formula	space group	system	functional	remark	CBM effective mass [m₀]
Al3P2As	P3m1, #156	-	r²SCAN+D3(BJ)	-	0.32
B4N3P	Cm, #8	+1.5% biaxial strain in the (001) plane, other dimensions held	r²SCAN	-	0.44
ordered Ge0.125Si0.875	Amm2, #38	-1% biaxial strain in the (100) plane	GGA-PBEsol	doubtful: the gap is so narrow that the bands may be inverted	0.26
RuO4	C2/c, #15	-	rev-vdW-DF2	-	2.45